Simulation summary

cadmium sulfide [P6̄m2]
functional: LDA
relative energy vs. the wurtzite polymorph: 290.0 meV atom⁻¹

zinc-blende gallium nitride
functional: PBE
remark: doubtful: it includes the strain energy of another functional's geometry
relative energy vs. the wurtzite polymorph: 5.68 meV atom⁻¹

ZnO [P63/mmc]
functional: PBE+D2
remark: doubtful: it includes the strain energy of another functional's geometry
relative energy vs. the wurtzite polymorph: 290.8 meV atom⁻¹

indium nitride [P6̄m2]
functional: GFN1-xTB (tight binding)
relative energy vs. the wurtzite polymorph: 385.5 meV atom⁻¹

AlN [P63/mmc]
functional: r2SCAN
relative energy vs. the wurtzite polymorph: 340.3 meV atom⁻¹